Relaxed structures from a DFT study of a neutral S atom on Ge's site in clean Ge(001)-2×1, strained by −3.0% in its plane

They can include metastable forms and reference structures, such as a clean host or a free molecule. Learned potentials proposed many of the starting structures, and made any amorphous part.

A slab (Ge111H16S), relaxed in r2SCAN+rVV10 with the first 32 atoms held:
128
Lattice="10.975 0 0 0 10.975 0 0 0 32.5" pbc="T T F"
H 3.304 0.56 6
H 8.791 0.56 6
H 4.928 2.184 6
H 10.415 2.184 6
H 0.56 3.304 6
H 6.047 3.304 6
H 2.184 4.928 6
H 7.671 4.928 6
H 3.304 6.047 6
H 8.791 6.047 6
H 4.928 7.671 6
H 10.415 7.671 6
H 0.56 8.791 6
H 6.047 8.791 6
H 2.184 10.415 6
H 7.671 10.415 6
Ge 4.116 1.372 7.026
Ge 9.603 1.372 7.026
Ge 1.372 4.116 7.026
Ge 6.859 4.116 7.026
Ge 4.116 6.859 7.026
Ge 9.603 6.859 7.026
Ge 1.372 9.603 7.026
Ge 6.859 9.603 7.026
Ge 0 0 8.47
Ge 5.487 0 8.47
Ge 2.744 2.744 8.47
Ge 8.231 2.744 8.47
Ge 0 5.487 8.47
Ge 5.487 5.487 8.47
Ge 2.744 8.231 8.47
Ge 8.231 8.231 8.47
Ge 1.372 1.372 9.904
Ge 6.859 1.372 9.91
Ge 4.115 4.116 9.91
Ge 9.602 4.116 9.904
Ge 1.372 6.859 9.91
Ge 6.86 6.858 9.904
Ge 4.116 9.602 9.904
Ge 9.603 9.604 9.91
Ge 2.745 0 11.343
Ge 10.974 2.744 11.342
Ge 8.232 5.488 11.345
Ge 5.488 8.229 11.342
Ge 8.232 0.001 11.354
Ge 5.487 2.744 11.353
Ge 2.744 5.488 11.355
Ge 0.001 8.232 11.354
Ge 4.112 1.367 12.791
Ge 9.608 1.378 12.792
Ge 1.366 4.11 12.789
Ge 6.863 4.119 12.792
Ge 4.121 6.864 12.793
Ge 9.6 6.857 12.792
Ge 1.378 9.609 12.792
Ge 6.855 9.598 12.788
Ge 0.007 0.008 14.234
Ge 2.731 2.732 14.232
Ge 8.239 2.753 14.237
Ge 5.49 5.489 14.236
Ge 10.973 5.483 14.234
Ge 2.757 8.244 14.236
Ge 8.223 8.225 14.233
Ge 5.484 10.968 14.232
Ge 1.37 1.37 15.702
Ge 6.864 1.367 15.658
Ge 4.108 4.106 15.658
Ge 9.606 4.122 15.697
Ge 1.381 6.861 15.656
Ge 6.855 6.859 15.693
Ge 4.118 9.613 15.703
Ge 9.605 9.603 15.656
Ge 8.24 0 17.099
Ge 5.475 2.724 17.089
Ge 2.746 5.485 17.096
Ge 8.231 5.496 17.146
Ge 0.012 8.238 17.087
Ge 5.49 8.232 17.148
Ge 2.743 0.004 17.16
Ge -0.001 2.749 17.15
Ge 6.828 4.091 18.537
Ge 4.129 1.39 18.591
Ge 9.593 1.355 18.574
Ge 1.391 4.136 18.571
Ge 4.091 6.851 18.567
Ge 9.631 6.891 18.554
Ge 1.353 9.584 18.575
Ge 6.883 9.619 18.567
Ge 8.148 2.69 19.992
Ge 2.777 2.797 20.031
Ge 5.441 5.431 19.992
Ge 0.038 5.545 20.007
Ge 2.689 8.174 20.024
Ge 8.32 8.304 20.018
Ge 5.508 10.97 20.019
Ge 10.965 10.958 20.023
Ge 9.639 4.051 21.306
Ge 6.87 6.864 21.299
Ge 1.374 1.4 21.391
Ge 4.133 9.53 21.378
Ge 6.834 1.349 21.541
Ge 4.098 4.158 21.566
Ge 1.353 6.858 21.582
Ge 9.628 9.649 21.58
S 8.292 5.489 22.602
Ge 2.782 10.966 22.795
Ge 0.024 2.775 22.878
Ge 5.545 8.176 22.862
Ge 8.256 0.067 23.047
Ge 5.509 2.785 22.983
Ge 2.699 5.475 23.084
Ge 10.938 8.224 23.052
Ge 7.069 4.173 24.293
Ge 3.986 1.477 24.404
Ge 6.921 9.518 24.402
Ge 1.455 9.648 24.393
Ge 9.468 1.641 24.48
Ge 1.248 4.096 24.485
Ge 9.592 6.745 24.501
Ge 3.972 7.037 24.483
Ge 6.179 6.321 25.096
Ge 0.641 0.808 25.215
Ge 4.797 10.332 25.21
Ge 2.344 2.44 26.009
Ge 8.585 3.356 26.045
Ge 10.549 5.108 25.998
Ge 7.911 7.85 25.953
Ge 3.07 8.719 26.079

A slab (Ge111H16S), relaxed in r2SCAN+rVV10 with the first 32 atoms held:
128
Lattice="10.975 0 0 0 10.975 0 0 0 32.5" pbc="T T F"
H 3.304 0.56 6
H 8.791 0.56 6
H 4.928 2.184 6
H 10.415 2.184 6
H 0.56 3.304 6
H 6.047 3.304 6
H 2.184 4.928 6
H 7.671 4.928 6
H 3.304 6.047 6
H 8.791 6.047 6
H 4.928 7.671 6
H 10.415 7.671 6
H 0.56 8.791 6
H 6.047 8.791 6
H 2.184 10.415 6
H 7.671 10.415 6
Ge 4.116 1.372 7.026
Ge 9.603 1.372 7.026
Ge 1.372 4.116 7.026
Ge 6.859 4.116 7.026
Ge 4.116 6.859 7.026
Ge 9.603 6.859 7.026
Ge 1.372 9.603 7.026
Ge 6.859 9.603 7.026
Ge 0 0 8.47
Ge 5.487 0 8.47
Ge 2.744 2.744 8.47
Ge 8.231 2.744 8.47
Ge 0 5.487 8.47
Ge 5.487 5.487 8.47
Ge 2.744 8.231 8.47
Ge 8.231 8.231 8.47
Ge 1.371 1.372 9.904
Ge 6.86 1.372 9.91
Ge 4.116 4.116 9.91
Ge 9.602 4.117 9.904
Ge 1.372 6.86 9.91
Ge 6.86 6.859 9.904
Ge 4.115 9.603 9.904
Ge 9.603 9.603 9.91
Ge 2.744 0.001 11.343
Ge 10.973 2.744 11.342
Ge 8.231 5.488 11.345
Ge 5.488 8.23 11.342
Ge 8.232 0 11.355
Ge 5.487 2.743 11.353
Ge 2.745 5.488 11.354
Ge 0.001 8.232 11.354
Ge 4.111 1.368 12.791
Ge 9.607 1.377 12.793
Ge 1.366 4.111 12.788
Ge 6.862 4.119 12.792
Ge 4.122 6.864 12.792
Ge 9.6 6.857 12.792
Ge 1.377 9.609 12.791
Ge 6.854 9.597 12.789
Ge 0.013 0.013 14.236
Ge 2.736 2.74 14.232
Ge 8.232 2.746 14.236
Ge 5.497 5.495 14.237
Ge 10.968 5.479 14.233
Ge 2.751 8.238 14.233
Ge 8.227 8.229 14.234
Ge 5.476 10.962 14.232
Ge 1.381 1.374 15.702
Ge 6.849 1.365 15.658
Ge 4.11 4.12 15.658
Ge 9.603 4.111 15.692
Ge 1.372 6.861 15.656
Ge 6.865 6.861 15.697
Ge 4.114 9.601 15.702
Ge 9.604 9.612 15.656
Ge 8.228 0.002 17.096
Ge 0 2.746 17.147
Ge 5.467 2.731 17.089
Ge 2.743 5.496 17.099
Ge 8.239 5.487 17.146
Ge 0.006 8.243 17.087
Ge 5.492 8.23 17.15
Ge 2.747 -0.001 17.16
Ge 6.834 4.085 18.537
Ge 9.593 1.348 18.566
Ge 4.133 1.385 18.59
Ge 1.387 4.138 18.567
Ge 4.098 6.849 18.574
Ge 9.634 6.887 18.554
Ge 1.352 9.585 18.575
Ge 6.879 9.621 18.57
Ge 5.54 0.032 20.03
Ge 8.174 2.697 19.992
Ge 2.738 2.763 20.019
Ge 5.433 5.405 19.993
Ge 0.072 5.575 20.017
Ge 2.725 8.221 20.023
Ge 8.288 8.269 20.007
Ge 10.917 10.922 20.024
Ge 9.608 4.125 21.298
Ge 6.795 6.896 21.307
Ge 1.298 1.39 21.38
Ge 4.143 9.604 21.39
Ge 4.091 4.091 21.541
Ge 6.9 1.354 21.566
Ge 1.416 6.884 21.579
Ge 9.601 9.585 21.581
S 8.234 5.548 22.601
Ge 2.734 0.037 22.795
Ge 10.918 2.802 22.865
Ge 5.517 8.255 22.878
Ge 5.527 2.765 22.983
Ge 2.809 5.513 23.047
Ge 10.966 8.195 23.051
Ge 8.217 10.929 23.083
Ge 6.919 4.324 24.29
Ge 4.216 1.244 24.403
Ge 1.283 4.182 24.405
Ge 1.416 9.684 24.393
Ge 9.779 1.226 24.484
Ge 4.383 6.723 24.48
Ge 9.485 6.849 24.499
Ge 6.835 9.482 24.485
Ge 9.067 3.434 25.097
Ge 2.096 2.056 25.209
Ge 3.551 8.871 25.214
Ge 10.59 5.172 25.957
Ge 6.097 5.836 26.045
Ge 7.846 7.804 25.994
Ge 5.179 10.577 26.01
Ge 0.488 0.325 26.078

A slab (Ge111H16S), relaxed in r2SCAN+rVV10 with the first 32 atoms held:
128
Lattice="10.975 0 0 0 10.975 0 0 0 32.5" pbc="T T F"
H 3.304 0.56 6
H 8.791 0.56 6
H 4.928 2.184 6
H 10.415 2.184 6
H 0.56 3.304 6
H 6.047 3.304 6
H 2.184 4.928 6
H 7.671 4.928 6
H 3.304 6.047 6
H 8.791 6.047 6
H 4.928 7.671 6
H 10.415 7.671 6
H 0.56 8.791 6
H 6.047 8.791 6
H 2.184 10.415 6
H 7.671 10.415 6
Ge 4.116 1.372 7.026
Ge 9.603 1.372 7.026
Ge 1.372 4.116 7.026
Ge 6.859 4.116 7.026
Ge 4.116 6.859 7.026
Ge 9.603 6.859 7.026
Ge 1.372 9.603 7.026
Ge 6.859 9.603 7.026
Ge 0 0 8.47
Ge 5.487 0 8.47
Ge 2.744 2.744 8.47
Ge 8.231 2.744 8.47
Ge 0 5.487 8.47
Ge 5.487 5.487 8.47
Ge 2.744 8.231 8.47
Ge 8.231 8.231 8.47
Ge 1.371 1.373 9.904
Ge 6.859 1.371 9.91
Ge 4.116 4.115 9.91
Ge 9.602 4.117 9.904
Ge 1.372 6.859 9.91
Ge 6.86 6.859 9.904
Ge 4.115 9.603 9.904
Ge 9.603 9.603 9.91
Ge 2.743 0 11.343
Ge -0.001 2.746 11.342
Ge 8.231 5.487 11.345
Ge 5.489 8.231 11.342
Ge 5.486 2.743 11.354
Ge 2.744 5.487 11.355
Ge 0 8.231 11.353
Ge 8.231 10.974 11.354
Ge 4.11 1.366 12.791
Ge 9.607 1.377 12.789
Ge 1.367 4.111 12.793
Ge 6.862 4.118 12.792
Ge 4.121 6.865 12.789
Ge 9.6 6.856 12.792
Ge 1.375 9.608 12.791
Ge 6.855 9.597 12.792
Ge 0.004 0.007 14.232
Ge 2.731 2.731 14.236
Ge 8.239 2.75 14.233
Ge 5.49 5.492 14.234
Ge 10.973 5.487 14.237
Ge 2.756 8.243 14.232
Ge 8.224 8.222 14.237
Ge 5.481 10.967 14.234
Ge 1.37 1.362 15.703
Ge 6.857 1.372 15.656
Ge 4.107 4.114 15.656
Ge 9.608 4.115 15.692
Ge 1.379 6.87 15.659
Ge 6.858 6.853 15.697
Ge 4.118 9.604 15.702
Ge 9.599 9.609 15.658
Ge 8.223 0 17.099
Ge 5.475 2.737 17.087
Ge 10.974 2.743 17.148
Ge 2.742 5.49 17.096
Ge 8.232 5.479 17.146
Ge 5.49 8.226 17.149
Ge 0.013 8.252 17.09
Ge 2.745 10.97 17.16
Ge 9.633 6.884 18.537
Ge 4.134 1.391 18.576
Ge 9.581 1.356 18.567
Ge 1.397 4.124 18.566
Ge 6.832 4.084 18.554
Ge 4.099 6.839 18.57
Ge 1.36 9.585 18.592
Ge 6.869 9.621 18.574
Ge 5.498 0.018 20.023
Ge 10.956 0.006 20.021
Ge 8.143 2.669 20.017
Ge 2.798 2.801 20.025
Ge 5.451 5.43 20.007
Ge 0.047 5.545 19.991
Ge 2.713 8.177 20.03
Ge 8.314 8.285 19.993
Ge 9.591 4.111 21.296
Ge 6.822 6.926 21.306
Ge 1.354 1.447 21.382
Ge 4.115 9.575 21.39
Ge 9.629 9.625 21.541
Ge 6.835 1.325 21.581
Ge 4.136 4.115 21.582
Ge 1.391 6.816 21.564
S 8.169 5.484 22.598
Ge 2.706 0.008 22.795
Ge 10.912 2.802 22.865
Ge 5.462 8.201 22.881
Ge 10.955 8.188 22.982
Ge 8.207 10.905 23.048
Ge 5.525 2.75 23.053
Ge 2.79 5.499 23.082
Ge 9.396 6.791 24.284
Ge 4.038 1.319 24.391
Ge 9.536 1.459 24.404
Ge 1.5 9.498 24.403
Ge 1.523 3.937 24.486
Ge 6.867 4.229 24.506
Ge 4.236 6.88 24.485
Ge 7.002 9.328 24.484
Ge 10.288 4.647 25.092
Ge 0.687 0.643 25.207
Ge 4.853 10.16 25.218
Ge 8.549 3.125 25.96
Ge 5.91 5.868 25.996
Ge 7.886 7.608 26.045
Ge 3.142 8.536 26.012
Ge 2.421 2.248 26.075

A slab (Ge111H16S), relaxed in r2SCAN+rVV10 with the first 32 atoms held:
128
Lattice="10.975 0 0 0 10.975 0 0 0 32.5" pbc="T T F"
H 3.304 0.56 6
H 8.791 0.56 6
H 4.928 2.184 6
H 10.415 2.184 6
H 0.56 3.304 6
H 6.047 3.304 6
H 2.184 4.928 6
H 7.671 4.928 6
H 3.304 6.047 6
H 8.791 6.047 6
H 4.928 7.671 6
H 10.415 7.671 6
H 0.56 8.791 6
H 6.047 8.791 6
H 2.184 10.415 6
H 7.671 10.415 6
Ge 4.116 1.372 7.026
Ge 9.603 1.372 7.026
Ge 1.372 4.116 7.026
Ge 6.859 4.116 7.026
Ge 4.116 6.859 7.026
Ge 9.603 6.859 7.026
Ge 1.372 9.603 7.026
Ge 6.859 9.603 7.026
Ge 0 0 8.47
Ge 5.487 0 8.47
Ge 2.744 2.744 8.47
Ge 8.231 2.744 8.47
Ge 0 5.487 8.47
Ge 5.487 5.487 8.47
Ge 2.744 8.231 8.47
Ge 8.231 8.231 8.47
Ge 1.372 1.373 9.903
Ge 6.859 1.372 9.912
Ge 4.115 4.115 9.908
Ge 9.603 4.116 9.905
Ge 1.372 6.859 9.912
Ge 6.859 6.859 9.903
Ge 4.116 9.603 9.905
Ge 9.603 9.603 9.909
Ge 2.743 0.002 11.342
Ge 0.002 2.744 11.342
Ge 8.23 5.489 11.342
Ge 5.489 8.23 11.342
Ge 5.486 2.746 11.354
Ge 2.746 5.485 11.354
Ge 10.973 8.233 11.355
Ge 8.233 10.973 11.355
Ge 4.11 1.369 12.792
Ge 9.613 1.374 12.79
Ge 1.369 4.111 12.792
Ge 6.862 4.123 12.79
Ge 4.122 6.862 12.79
Ge 9.593 6.859 12.792
Ge 1.374 9.613 12.79
Ge 6.859 9.593 12.792
Ge 0.006 0.006 14.243
Ge 2.733 2.733 14.241
Ge 8.241 2.751 14.225
Ge 5.502 5.502 14.24
Ge 10.965 5.484 14.227
Ge 2.751 8.241 14.225
Ge 8.226 8.226 14.249
Ge 5.484 10.965 14.227
Ge 6.878 1.357 15.645
Ge 1.357 6.878 15.646
Ge 1.369 1.369 15.712
Ge 4.118 4.118 15.653
Ge 9.6 4.119 15.688
Ge 6.862 6.862 15.72
Ge 4.12 9.599 15.688
Ge 9.606 9.606 15.677
Ge 8.237 0.003 17.118
Ge 5.505 2.732 17.062
Ge 10.95 2.74 17.15
Ge 2.733 5.505 17.062
Ge 0.003 8.237 17.118
Ge 2.74 10.949 17.149
Ge 8.257 5.498 17.165
Ge 5.498 8.256 17.165
Ge 4.178 1.353 18.521
Ge 6.883 4.047 18.539
Ge 1.354 4.178 18.523
Ge 4.047 6.883 18.541
Ge 9.58 1.357 18.604
Ge 9.634 6.89 18.607
Ge 1.357 9.58 18.605
Ge 6.89 9.634 18.606
Ge 2.751 2.75 19.862
Ge 5.482 5.481 19.862
Ge 0.002 0.003 20.045
Ge 5.528 0.051 20.051
Ge 8.197 2.708 20.073
Ge 0.052 5.529 20.052
Ge 2.707 8.196 20.075
Ge 8.256 8.257 20.06
S 4.111 4.114 21.196
Ge 1.425 1.427 21.42
Ge 9.618 4.126 21.403
Ge 6.813 6.815 21.391
Ge 4.126 9.618 21.404
Ge 6.806 1.426 21.621
Ge 1.425 6.807 21.624
Ge 9.627 9.628 21.592
Ge 2.809 0.054 22.845
Ge 0.053 2.811 22.846
Ge 8.261 5.52 22.819
Ge 5.518 8.26 22.822
Ge 8.24 0.051 23.072
Ge 0.05 8.243 23.073
Ge 5.487 2.846 23.162
Ge 2.841 5.491 23.169
Ge 9.591 1.567 24.428
Ge 9.49 6.917 24.425
Ge 6.913 9.494 24.424
Ge 1.562 9.597 24.429
Ge 4.004 1.449 24.493
Ge 1.441 4.01 24.498
Ge 7.063 4.152 24.482
Ge 4.144 7.07 24.487
Ge 0.728 0.734 25.242
Ge 6.282 6.29 25.315
Ge 10.31 4.851 25.387
Ge 4.851 10.322 25.385
Ge 2.377 2.381 26.142
Ge 8.642 3.13 26.134
Ge 7.956 7.961 26.102
Ge 3.128 8.657 26.136

A slab (Ge111H16S), relaxed in r2SCAN+rVV10 with the first 32 atoms held:
128
Lattice="10.975 0 0 0 10.975 0 0 0 32.5" pbc="T T F"
H 3.304 0.56 6
H 8.791 0.56 6
H 4.928 2.184 6
H 10.415 2.184 6
H 0.56 3.304 6
H 6.047 3.304 6
H 2.184 4.928 6
H 7.671 4.928 6
H 3.304 6.047 6
H 8.791 6.047 6
H 4.928 7.671 6
H 10.415 7.671 6
H 0.56 8.791 6
H 6.047 8.791 6
H 2.184 10.415 6
H 7.671 10.415 6
Ge 4.116 1.372 7.026
Ge 9.603 1.372 7.026
Ge 1.372 4.116 7.026
Ge 6.859 4.116 7.026
Ge 4.116 6.859 7.026
Ge 9.603 6.859 7.026
Ge 1.372 9.603 7.026
Ge 6.859 9.603 7.026
Ge 0 0 8.47
Ge 5.487 0 8.47
Ge 2.744 2.744 8.47
Ge 8.231 2.744 8.47
Ge 0 5.487 8.47
Ge 5.487 5.487 8.47
Ge 2.744 8.231 8.47
Ge 8.231 8.231 8.47
Ge 1.372 1.372 9.902
Ge 6.86 1.371 9.911
Ge 4.116 4.116 9.913
Ge 9.603 4.116 9.903
Ge 1.371 6.86 9.911
Ge 6.859 6.859 9.902
Ge 4.116 9.603 9.903
Ge 9.603 9.603 9.911
Ge 2.744 0.001 11.34
Ge 0.001 2.744 11.34
Ge 8.231 5.488 11.34
Ge 5.488 8.231 11.34
Ge 8.232 0 11.357
Ge 5.489 2.743 11.358
Ge 2.743 5.489 11.358
Ge 0 8.232 11.357
Ge 4.111 1.363 12.792
Ge 9.612 1.378 12.791
Ge 1.363 4.111 12.792
Ge 6.869 4.121 12.792
Ge 4.121 6.868 12.792
Ge 9.593 6.855 12.79
Ge 1.378 9.612 12.79
Ge 6.855 9.593 12.79
Ge 0.009 0.009 14.237
Ge 2.733 2.733 14.231
Ge 8.248 2.754 14.236
Ge 5.5 5.5 14.231
Ge 10.959 5.48 14.233
Ge 2.754 8.248 14.236
Ge 8.223 8.223 14.239
Ge 5.48 10.959 14.233
Ge 6.871 1.359 15.642
Ge 4.117 4.117 15.643
Ge 1.359 6.872 15.643
Ge 1.373 1.373 15.704
Ge 9.603 4.12 15.714
Ge 6.858 6.858 15.707
Ge 4.119 9.603 15.714
Ge 9.605 9.604 15.658
Ge 8.236 -0.001 17.095
Ge 5.497 2.738 17.06
Ge 2.739 5.498 17.059
Ge -0.001 8.235 17.097
Ge 2.739 0.003 17.164
Ge 0.004 2.74 17.164
Ge 8.232 5.5 17.172
Ge 5.499 8.231 17.172
Ge 9.582 1.349 18.576
Ge 4.182 1.388 18.554
Ge 6.85 4.048 18.56
Ge 1.389 4.183 18.554
Ge 4.048 6.85 18.56
Ge 9.625 6.896 18.586
Ge 1.349 9.582 18.577
Ge 6.897 9.626 18.583
Ge 5.48 5.48 19.947
Ge 5.53 0.029 20.025
Ge 8.209 2.705 20.039
Ge 2.758 2.758 19.957
Ge 0.03 5.529 20.026
Ge 2.705 8.209 20.04
Ge 8.259 8.262 20.046
Ge 10.959 10.96 20.014
Ge 1.387 1.386 21.414
S 4.122 4.123 21.416
Ge 9.612 4.12 21.379
Ge 6.84 6.839 21.417
Ge 4.124 9.609 21.378
Ge 6.853 1.377 21.563
Ge 1.375 6.855 21.565
Ge 9.623 9.626 21.581
Ge 2.794 0.028 22.809
Ge 0.03 2.791 22.814
Ge 8.292 5.525 22.808
Ge 5.524 8.288 22.812
Ge 8.253 0.034 23.081
Ge 5.546 2.743 23.124
Ge 2.736 5.553 23.133
Ge 0.031 8.257 23.081
Ge 3.99 1.396 24.424
Ge 9.58 1.581 24.429
Ge 1.391 3.993 24.43
Ge 7.066 4.144 24.426
Ge 9.512 6.881 24.425
Ge 4.128 7.079 24.438
Ge 6.879 9.513 24.426
Ge 1.572 9.596 24.423
Ge 0.739 0.752 25.2
Ge 6.256 6.269 25.245
Ge 10.429 4.953 25.585
Ge 4.949 10.436 25.58
Ge 7.929 7.931 26.045
Ge 2.407 2.408 26.057
Ge 8.651 3.163 26.113
Ge 3.149 8.67 26.116

A slab (Ge111H16S), relaxed in r2SCAN+rVV10 with the first 32 atoms held:
128
Lattice="10.975 0 0 0 10.975 0 0 0 32.5" pbc="T T F"
H 3.304 0.56 6
H 8.791 0.56 6
H 4.928 2.184 6
H 10.415 2.184 6
H 0.56 3.304 6
H 6.047 3.304 6
H 2.184 4.928 6
H 7.671 4.928 6
H 3.304 6.047 6
H 8.791 6.047 6
H 4.928 7.671 6
H 10.415 7.671 6
H 0.56 8.791 6
H 6.047 8.791 6
H 2.184 10.415 6
H 7.671 10.415 6
Ge 4.116 1.372 7.026
Ge 9.603 1.372 7.026
Ge 1.372 4.116 7.026
Ge 6.859 4.116 7.026
Ge 4.116 6.859 7.026
Ge 9.603 6.859 7.026
Ge 1.372 9.603 7.026
Ge 6.859 9.603 7.026
Ge 0 0 8.47
Ge 5.487 0 8.47
Ge 2.744 2.744 8.47
Ge 8.231 2.744 8.47
Ge 0 5.487 8.47
Ge 5.487 5.487 8.47
Ge 2.744 8.231 8.47
Ge 8.231 8.231 8.47
Ge 1.372 1.372 9.903
Ge 6.86 1.372 9.912
Ge 4.116 4.116 9.908
Ge 9.603 4.115 9.905
Ge 1.372 6.86 9.912
Ge 6.859 6.859 9.903
Ge 4.115 9.603 9.905
Ge 9.603 9.603 9.909
Ge 2.742 0.001 11.342
Ge 0.001 2.742 11.342
Ge 8.229 5.488 11.342
Ge 5.488 8.229 11.342
Ge 5.486 2.746 11.354
Ge 2.746 5.485 11.354
Ge 10.974 8.233 11.355
Ge 8.233 10.974 11.355
Ge 4.109 1.37 12.79
Ge 9.613 1.373 12.792
Ge 1.37 4.109 12.79
Ge 6.862 4.121 12.792
Ge 4.121 6.862 12.792
Ge 9.594 6.857 12.79
Ge 1.373 9.613 12.792
Ge 6.857 9.594 12.79
Ge 0.006 0.006 14.249
Ge 2.73 2.73 14.24
Ge 8.241 2.748 14.227
Ge 5.498 5.498 14.241
Ge 10.966 5.48 14.225
Ge 2.748 8.241 14.227
Ge 8.225 8.225 14.242
Ge 5.48 10.965 14.225
Ge 6.875 1.354 15.645
Ge 1.354 6.875 15.646
Ge 1.369 1.369 15.72
Ge 4.113 4.113 15.653
Ge 9.607 4.112 15.689
Ge 6.863 6.863 15.712
Ge 4.112 9.606 15.689
Ge 9.601 9.601 15.676
Ge 5.499 2.727 17.062
Ge 2.727 5.499 17.062
Ge 8.257 5.492 17.149
Ge 10.969 8.229 17.118
Ge 5.491 8.256 17.15
Ge 8.229 10.969 17.117
Ge 10.951 2.734 17.165
Ge 2.734 10.95 17.165
Ge 4.184 1.349 18.54
Ge 6.879 4.053 18.521
Ge 1.35 4.184 18.541
Ge 4.053 6.878 18.523
Ge 9.573 1.341 18.606
Ge 9.627 6.875 18.605
Ge 1.341 9.572 18.607
Ge 6.875 9.627 18.604
Ge 2.752 2.751 19.864
Ge 5.482 5.481 19.862
Ge 8.229 8.23 20.044
Ge 5.524 0.035 20.073
Ge 8.181 2.703 20.051
Ge 0.036 5.524 20.075
Ge 2.703 8.18 20.053
Ge 10.95 10.951 20.061
S 4.121 4.123 21.197
Ge 1.417 1.419 21.393
Ge 9.589 4.106 21.404
Ge 6.805 6.807 21.419
Ge 4.105 9.589 21.403
Ge 6.806 1.426 21.62
Ge 1.425 6.806 21.624
Ge 9.579 9.58 21.591
Ge 10.946 2.715 22.823
Ge 8.177 5.423 22.844
Ge 5.42 8.179 22.846
Ge 2.712 10.947 22.82
Ge 10.964 8.182 23.072
Ge 8.181 10.967 23.071
Ge 5.387 2.744 23.162
Ge 2.739 5.389 23.17
Ge 9.713 1.317 24.425
Ge 9.608 6.671 24.428
Ge 6.665 9.616 24.428
Ge 1.313 9.718 24.425
Ge 4.079 1.17 24.482
Ge 1.161 4.089 24.489
Ge 6.783 4.228 24.493
Ge 4.221 6.79 24.498
Ge 7.498 7.505 25.241
Ge 1.943 1.951 25.318
Ge 8.886 3.381 25.385
Ge 3.38 8.897 25.384
Ge 0.272 0.275 26.104
Ge 10.549 5.106 26.135
Ge 5.851 5.855 26.142
Ge 5.102 10.565 26.132

A slab (Ge111H16S), relaxed in r2SCAN+rVV10 with the first 32 atoms held:
128
Lattice="10.975 0 0 0 10.975 0 0 0 32.5" pbc="T T F"
H 3.304 0.56 6
H 8.791 0.56 6
H 4.928 2.184 6
H 10.415 2.184 6
H 0.56 3.304 6
H 6.047 3.304 6
H 2.184 4.928 6
H 7.671 4.928 6
H 3.304 6.047 6
H 8.791 6.047 6
H 4.928 7.671 6
H 10.415 7.671 6
H 0.56 8.791 6
H 6.047 8.791 6
H 2.184 10.415 6
H 7.671 10.415 6
Ge 4.116 1.372 7.026
Ge 9.603 1.372 7.026
Ge 1.372 4.116 7.026
Ge 6.859 4.116 7.026
Ge 4.116 6.859 7.026
Ge 9.603 6.859 7.026
Ge 1.372 9.603 7.026
Ge 6.859 9.603 7.026
Ge 0 0 8.47
Ge 5.487 0 8.47
Ge 2.744 2.744 8.47
Ge 8.231 2.744 8.47
Ge 0 5.487 8.47
Ge 5.487 5.487 8.47
Ge 2.744 8.231 8.47
Ge 8.231 8.231 8.47
Ge 1.372 1.373 9.902
Ge 6.86 1.371 9.911
Ge 4.116 4.116 9.913
Ge 9.603 4.116 9.903
Ge 1.371 6.86 9.911
Ge 6.859 6.859 9.902
Ge 4.116 9.603 9.903
Ge 9.603 9.603 9.911
Ge 2.743 0 11.34
Ge 0 2.744 11.34
Ge 8.23 5.487 11.34
Ge 5.487 8.23 11.34
Ge 8.231 -0.001 11.357
Ge 5.488 2.742 11.358
Ge 2.742 5.488 11.358
Ge -0.001 8.231 11.357
Ge 4.11 1.362 12.792
Ge 9.612 1.376 12.79
Ge 1.362 4.111 12.792
Ge 6.868 4.12 12.792
Ge 4.12 6.868 12.792
Ge 9.594 6.853 12.791
Ge 1.376 9.613 12.79
Ge 6.853 9.594 12.791
Ge 0.008 0.008 14.239
Ge 2.731 2.731 14.23
Ge 8.247 2.751 14.234
Ge 5.498 5.498 14.231
Ge 10.957 5.477 14.236
Ge 2.751 8.247 14.233
Ge 8.222 8.222 14.237
Ge 5.477 10.958 14.236
Ge 6.871 1.36 15.643
Ge 4.114 4.114 15.642
Ge 1.359 6.872 15.642
Ge 1.373 1.373 15.707
Ge 9.602 4.112 15.715
Ge 6.857 6.858 15.704
Ge 4.111 9.603 15.714
Ge 9.602 9.602 15.658
Ge 5.492 2.734 17.06
Ge 2.734 5.492 17.058
Ge 10.971 8.232 17.095
Ge 8.232 10.97 17.096
Ge 2.732 0.001 17.172
Ge 0 2.732 17.172
Ge 8.226 5.492 17.166
Ge 5.491 8.227 17.165
Ge 9.581 1.335 18.584
Ge 4.183 1.381 18.561
Ge 6.84 4.049 18.557
Ge 1.383 4.183 18.56
Ge 4.047 6.842 18.554
Ge 9.624 6.883 18.576
Ge 1.335 9.582 18.584
Ge 6.882 9.624 18.577
Ge 2.753 2.753 19.95
Ge 5.528 0.022 20.04
Ge 8.203 2.702 20.025
Ge 0.023 5.527 20.037
Ge 5.471 5.475 19.96
Ge 2.703 8.204 20.025
Ge 8.248 8.247 20.013
Ge 10.946 10.947 20.045
Ge 1.395 1.388 21.418
S 4.11 4.108 21.423
Ge 9.598 4.11 21.377
Ge 6.845 6.847 21.415
Ge 4.112 9.596 21.379
Ge 6.859 1.377 21.563
Ge 1.376 6.859 21.56
Ge 9.582 9.583 21.58
Ge 10.922 2.708 22.809
Ge 8.206 5.441 22.809
Ge 5.442 8.205 22.814
Ge 2.71 10.914 22.812
Ge 5.495 2.681 23.128
Ge 2.682 5.502 23.128
Ge 10.954 8.203 23.081
Ge 8.201 10.952 23.082
Ge 4.095 1.161 24.431
Ge 9.701 1.349 24.425
Ge 1.164 4.099 24.43
Ge 6.838 4.244 24.425
Ge 9.619 6.66 24.423
Ge 4.244 6.84 24.429
Ge 6.657 9.622 24.429
Ge 1.354 9.696 24.427
Ge 1.972 1.974 25.246
Ge 7.488 7.49 25.202
Ge 8.788 3.292 25.561
Ge 3.282 8.775 25.585
Ge 0.307 0.303 26.046
Ge 10.553 5.085 26.112
Ge 5.827 5.825 26.058
Ge 5.076 10.549 26.115
